{"formula": "TiFI3 + HI → TiI4 + HF (gas-phase protonolysis)", "xc": "ωB97X-D3(BJ)", "r(Ti–I) for the bond formed in the first product [Å]": 2.49, "Mayer bond order (MBO) of the newly formed Ti–I bond in the first product": 1.33, "q_Hirshfeld(Ti) in product 1 [e]": 0.17, "distance between the newly bonded H and F atoms in the second product [Å]": 0.93, "Mayer bond order (MBO) of the newly formed H–F bond in the second product": 0.97}